Computed values

Within r²SCAN, a Ga atom (bonded to 5 O; 3.00 Å from the defect) at an O vacancy holding two H (charge 0; as two H on metals; the missing O was bonded to 3 In and 1 Zn; nearest metals Zn at 1.9 Å, In at 2.2 Å, In at 2.2 Å, In at 2.3 Å and Ga at 3.1 Å) in a-InGaZnO₄ (cooling rate 3 K/ps) (remark: not checked against measurements; a learned potential made the glass; with the core hole its sign may differ) is found to have an initial-state chemical shift of the Ga 1s binding energy from its mean in the defect-free film of 0.14 eV and a Ga 1s binding energy shift in the initial-state approximation, relative to the same atom without the defect of 0.16 eV.